Simulation summary

Compound	Method	Remark	Result
amorphous B43Al32Si25 oxide	r2SCAN+rVV10	a learned potential made the glass; the cells have voids	mean Born charge (Al) 2.73 e; mean Born charge (B) 2.17 e; mean Born charge (O) -1.60 e; mean Born charge (Si) 3.15 e
a-In0.85Sn0.15O1.57	r2SCAN+rVV10	a learned potential made the glass	mean Born charge (In) 3.29 e; mean Born charge (O) -2.16 e; mean Born charge (Sn) 4.02 e
a-Ge0.25Te0.27Se0.48	r2SCAN+rVV10	a learned potential made the glass	mean Born charge (Ge) 2.43 e; mean Born charge (Se) -1.26 e; mean Born charge (Te) -0.01 e
a-B-H-N (30 at.% H and 21 at.% N, balance B, mass density 2.651 g cm⁻³)	r2SCAN+rVV10	a learned potential made the glass; the glass is under strong stress	mean Born charge (B) 0.86 e; mean Born charge (H) 0.04 e; mean Born charge (N) -2.11 e
a-Zr0.63Hf0.32La0.05O1.975	r2SCAN+rVV10	a learned potential made the glass	mean Born charge (Hf) 5.01 e; mean Born charge (La) 4.41 e; mean Born charge (O) -2.56 e; mean Born charge (Zr) 5.13 e
a-La0.4Al0.38Ge0.22O1.61	r2SCAN+rVV10	a learned potential made the glass	mean Born charge (Al) 2.68 e; mean Born charge (Ge) 3.23 e; mean Born charge (La) 4.01 e; mean Born charge (O) -2.07 e
amorphous Si52B29P19 oxide	r2SCAN+rVV10	a learned potential made the glass	mean Born charge (B) 2.32 e; mean Born charge (O) -1.57 e; mean Born charge (P) 3.43 e; mean Born charge (Si) 3.27 e
a-SiO2–CaO (59.2 mol% SiO2, 40.8 mol% CaO)	r2SCAN+rVV10	a learned potential made the glass	mean Born charge (Ca) 2.34 e; mean Born charge (O) -1.75 e; mean Born charge (Si) 3.09 e
amorphous Ti65Hf35 oxide	r2SCAN+rVV10	a learned potential made the glass	mean Born charge (Hf) 5.33 e; mean Born charge (O) -2.58 e; mean Born charge (Ti) 5.08 e
a-Si-H (18 at.% H, balance Si, mass density 2.229 g cm⁻³)	r2SCAN+rVV10	a learned potential made the glass	mean Born charge (H) -0.68 e; mean Born charge (Si) 0.15 e
a-La0.58Ba0.42O1.29	r2SCAN+rVV10	a learned potential made the glass	mean Born charge (Ba) 2.64 e; mean Born charge (La) 3.89 e; mean Born charge (O) -2.61 e
a-Al0.93Si0.07O1.535	r2SCAN+rVV10	a learned potential made the glass	mean Born charge (Al) 2.80 e; mean Born charge (O) -1.84 e; mean Born charge (Si) 3.18 e
a-Ge0.3As0.06Te0.64	r2SCAN+rVV10	a learned potential made the glass	mean Born charge (As) 0.92 e; mean Born charge (Ge) 2.01 e; mean Born charge (Te) -1.06 e
a-HfLaZrOxNy (Hf:La:Zr = 53:38:9, O:N = 64:36)	r2SCAN+rVV10	a learned potential made the glass	mean Born charge (Hf) 4.54 e; mean Born charge (La) 4.23 e; mean Born charge (N) -3.27 e; mean Born charge (O) -2.71 e; mean Born charge (Zr) 4.75 e
a-Hf0.6Al0.2Zr0.14Si0.06O1.9	r2SCAN+rVV10	a learned potential made the glass	mean Born charge (Al) 3.01 e; mean Born charge (Hf) 4.90 e; mean Born charge (O) -2.34 e; mean Born charge (Si) 3.54 e; mean Born charge (Zr) 5.02 e
a-In0.73Ga0.27Ox	r2SCAN+rVV10	a learned potential made the glass	mean Born charge (Ga) 2.92 e; mean Born charge (In) 3.25 e; mean Born charge (O) -2.10 e
a-In0.83Si0.1W0.07O1.655	r2SCAN+rVV10	a learned potential made the glass	mean Born charge (In) 3.30 e; mean Born charge (O) -2.11 e; mean Born charge (Si) 3.28 e; mean Born charge (W) 6.05 e
a-Zr0.65Ta0.29Hf0.06O2.145	r2SCAN+rVV10	a learned potential made the glass	mean Born charge (Hf) 5.17 e; mean Born charge (O) -2.54 e; mean Born charge (Ta) 5.91 e; mean Born charge (Zr) 5.28 e
amorphous Si76Al24 oxynitride with 18% N	r2SCAN+rVV10	a learned potential made the glass	mean Born charge (Al) 2.71 e; mean Born charge (N) -2.02 e; mean Born charge (O) -1.72 e; mean Born charge (Si) 3.18 e
a-In0.17As0.21Se0.56S0.06	r2SCAN+rVV10	a learned potential made the glass	mean Born charge (As) 2.10 e; mean Born charge (In) 3.17 e; mean Born charge (S) -1.90 e; mean Born charge (Se) -1.54 e
a-Hf0.59Ta0.41O2.205	r2SCAN+rVV10	a learned potential made the glass	mean Born charge (Hf) 5.15 e; mean Born charge (O) -2.47 e; mean Born charge (Ta) 5.92 e
amorphous As5Te58Se37	r2SCAN+rVV10	a learned potential made the glass	mean Born charge (As) 1.68 e; mean Born charge (Se) -1.23 e; mean Born charge (Te) 0.63 e
amorphous La55Al40Ta5 oxide	r2SCAN+rVV10	a learned potential made the glass	mean Born charge (Al) 2.67 e; mean Born charge (La) 4.01 e; mean Born charge (O) -2.29 e; mean Born charge (Ta) 5.56 e
amorphous Si50Hf27Al23 oxynitride with 50% N	r2SCAN+rVV10	a learned potential made the glass	mean Born charge (Al) 2.82 e; mean Born charge (Hf) 4.42 e; mean Born charge (N) -2.51 e; mean Born charge (O) -2.12 e; mean Born charge (Si) 3.31 e